Calculated properties

compound & symmetry & case & method & remark & result \\
\hline
3C-silicon carbide & - & manganese on the carbon site, net charge +2, 3 unpaired e⁻, Mn relaxes off-site to a V-Mn_i-like complex, 1E20 defects/cc, no scattering by free electrons or holes & HSE06 (partly with r2SCAN force constants) + T-matrix and Boltzmann transport & the same calculation in r2SCAN missed its lab check on dopants that give free carriers; the defect's scattering is probably a little low; leaves out scattering by the defect's spin or reorientation; may not be converged in the phonon mesh; from a small supercell, whose images affect the defect strongly & lattice thermal conductivity at room temperature with a boundary scattering length of 20 nm 26.0 W/m·K; lattice thermal conductivity at room temperature with a boundary scattering length of 100 nm 48.7 W/m·K; lattice thermal conductivity at room temperature with a boundary scattering length of 1000 nm 74.6 W/m·K \\
rocksalt magnesia & - & hafnium on the magnesium site, defect charge +2, concentration 1e20 cm⁻³, carrier-phonon scattering not included & PBEsol (partly with r2SCAN force constants) + T-matrix and Boltzmann transport & the same calculation in r2SCAN missed its lab check on dopants that give free carriers; the defect's scattering is probably a little low & average inverse phonon lifetime due to defects at 2 THz 6.2 ns⁻¹; average inverse phonon lifetime due to defects at 3 THz 94 ns⁻¹; average inverse phonon lifetime due to defects at 4 THz 440 ns⁻¹; average inverse phonon lifetime due to defects at 6 THz 99 ns⁻¹; average inverse phonon lifetime due to defects at 8 THz 99 ns⁻¹; average inverse phonon lifetime due to defects at 12 THz 200 ns⁻¹ \\
gaseous NiHCl & - & - & PBE0-D3(BJ) & - & permanent dipole moment 2.24 D; ε_HOMO -8.61 eV; calculated ΔE_HOMO-LUMO 4.40 eV; zero point energy 16.0 kJ/mol; S°_298 268 J/(mol K); wavenumber of the strongest IR-active mode in the harmonic approximation 1945 1/cm \\
gas-phase reaction Mo(NtBu)2(NMe2)2 + SiH4 → Mo(NtBu)2H(NMe2) + SiH3(NMe2) & - & - & transition-state theory on PBE0-D3(BJ)//ωB97M-V & not checked against measurements; a lower saddle may have been missed & log10 of the pseudo-first-order rate constant in s⁻¹ at 100 Pa of co-reactant and 200 °C -3.3; log10 of the pseudo-first-order rate constant in s⁻¹ at 100 Pa of co-reactant and 300 °C -2.5; log10 of the pseudo-first-order rate constant in s⁻¹ at 100 Pa of co-reactant and 400 °C -1.9 \\
Ti7P4 & C2/m & - & RPBE//rev-vdW-DF2 & not checked against measurements & harmonic Gibbs free energy of formation at 200 °C from solid Ti and black phosphorus -1.091 eV/atom; harmonic Gibbs free energy of formation at 300 °C from solid Ti and black phosphorus -1.084 eV/atom; harmonic Gibbs free energy of formation at 400 °C from solid Ti and black phosphorus -1.078 eV/atom \\
Al3Sc & Pm-3m & Ti on Sc's site at the antiphase boundary on (111), with a shift of 1/2[1-10] & PBEsol on r2SCAN geometries & not checked against measurements; the reference site may not be converged & E_seg at the site nearest the fault plane, negative for binding -0.243 eV \\
formation of SiOC(CH3)(CHC(CH3)(O))* and I* from SiIOC(CH3)(CHC(CH3)(O))* on MnP-structured RhSi(011) terminated by Si atoms (axes chosen so that b < a < c) & - & - & rev-vdW-DF2 & this method missed its lab check & activation energy from the adsorbed reactant 0.82 eV \\
the reaction CH3CHO* + O* → CH3CO* + OH* on Mo(110) & - & - & rev-vdW-DF2 & this method missed its lab check; a lower path, on which other bonds change too, may exist & E_act vs. separately adsorbed reactants 1.52 eV \\
interstitial F in amorphous In-Ga-Zn oxide (In:Ga:Zn = 3:1:1) & - & charge -1, as a fluoride ion, with F bonded to In at 2.23 Å, In at 2.35 Å, In at 2.52 Å & r²SCAN & a learned potential made the glass & maximum harmonic wavenumber ν̃_max of the defect atoms, host held fixed 314 1/cm; QTAIM charge of that F atom -0.82 e \\
monoclinic ZrO2(-111) hydroxylated to 4.5 bridged OH groups/nm² & - & surface O atom (bonded to 3 Zr, and to Zr of the adsorbate; 0.9 Å below the adsorbate-free surface's top heavy atom) beside the adsorbed product of the step O-H* + Zr(NMe2)4 → O-Zr(NMe2)3* + HNMe2, adsorbed at an areal density of 0.75/nm² & r2SCAN ΔSCF on r2SCAN+rVV10 geometries & its lab check passed, but had no case like this; the product may have lower forms & O 1s XPS binding energy referred to the vacuum level of the surface before adsorption and calibrated to a single measured peak 534.57 eV; O 1s BE shift from the substrate signal -0.09 eV; initial-state O 1s chemical shift referenced to the substrate signal -0.02 eV; O 1s final-state shift vs. the substrate line -0.07 eV \\
the sublimation Ti2(OiPr)4Cl4(s) → Ti2(OiPr)4Cl4(g) & - & molecular crystal, space group P21/c, 2 formula units per primitive cell & PBE0-D4//rev-vdW-DF2 & the same calculation in rev-vdW-DF2 missed its lab check on differences between like compounds & E_sub (no ZPE or thermal corrections) 117.6 kJ/mol; molar enthalpy of sublimation at T = 298 K 113.6 kJ/mol; dispersion component (D4) of the static energy of sublimation 123.4 kJ/mol \\
HF on am-HfO2 with a surface OH concentration of 6.7×10¹⁴ cm⁻² & - & non-dissociative adsorption, θ = 0.84 nm⁻² & RPA@PBEsol//r2SCAN+rVV10 & not checked against measurements; partly dissociated, with a bond stretched by over 18%; one small patch, and a learned potential made the glass; at best metastable, as a reacted form is lower in r2SCAN+rVV10 & adsorption energy (negative if bound) -0.72 eV \\